Computed values

Calculations on an isolated Hf adatom at the B-type step (triangular microfacet) on Ag(111) with r2SCAN+rVV10 (remark: the adatom is metastable, as it's lower once it enters or rearranges the surface) yield an energy at the lower step edge relative to the terrace of -1.023 eV. With DFT (PBEsol), we obtain for an isolated Cr adatom at the B-type step (triangular microfacet) on Rh(111) an energy at the lower step edge relative to the terrace of -0.781 eV.